First-principles data

r²SCAN+U predicts that triclinic Sr₂ScWO₆ [P-1] has a magnitude of the spin contribution to the tungsten magnetic moment in the presence of SOC of 0.39 μB.
DFT (r2SCAN) predicts that monoclinic NaCuMgS₂ [P2/c] has an E_hull of 73 meV atom⁻¹, a cohesion energy of 3.61 eV atom⁻¹ and a density of 2.74 g/cc.
r²SCAN+U predicts that Ca3Ti5O12 [C2/c] has an elastic tensor component C46 of -1.8 GPa.
DFT (r2SCAN) predicts that cubic Ta₃Al₃B [Fd-3m] has an imaginary part of the interband dielectric function at 0.5 eV of 65, an imaginary part of the interband dielectric function at 0.75 eV of 53, an imaginary part of the interband dielectric function at 1 eV of 44, an imaginary part of the interband dielectric function at 1.25 eV of 36, an imaginary part of the interband dielectric function at 1.5 eV of 28 and an imaginary part of the interband dielectric function at 2 eV of 24.